[LDA] Mg2CdZn2S5 in I-4m2: hole mass (harmonic mean over directions) = 0.818 m_e, shear modulus (Hill average) = 21.66 GPa, Young's modulus (Hill average) = 58.90 GPa, elastic constant C11 = 106.8 GPa, elastic constant C12 = 40.42 GPa
[PBEsol] Ca4Nb2S9 (calcium niobium sulfide) in P63/m (remark: doubtful): hole mass (harmonic mean over directions) = 1.009 m_e
[r2SCAN] AlPS2Se2 in C2 (remark: doubtful): hole mass (harmonic mean over directions) = 1.225 m_e
[rev-vdW-DF2] Tl2HfCl2Br4 in C2/m (remark: doubtful): hole mass (harmonic mean over directions) = 1.499 m_e
[PBEsol] Pb2Sb2O7 in C2/m (remark: doubtful): hole mass (harmonic mean over directions) = 2.437 m_e
[SG4] Y2SiC2N6 in C2/m: hole mass (harmonic mean over directions) = 1.344 m_e
[TASK] SrAg2SiTe4 in I222: hole mass (harmonic mean over directions) = 0.276 m_e
[r2SCAN] Cd2Mg2S3Te in R3m: hole mass (harmonic mean over directions) = 0.348 m_e
[LDA] CsRbBr2F2 in I4mm: hole mass (harmonic mean over directions) = 2.060 m_e
[r2SCAN] RbInS2 (rubidium indium sulfide) in R-3m: hole mass (harmonic mean over directions) = 0.715 m_e
[PBEsol] KAg3ZrSe4 in P-43m: hole mass (harmonic mean over directions) = 0.641 m_e, shear modulus (Hill average) = 3.40 GPa, Young's modulus (Hill average) = 9.89 GPa, elastic constant C11 = 54.10 GPa, elastic constant C12 = 25.56 GPa
[TASK] Zn4SeS3Cl4 in P1 (remark: doubtful): hole mass (harmonic mean over directions) = 1.394 m_e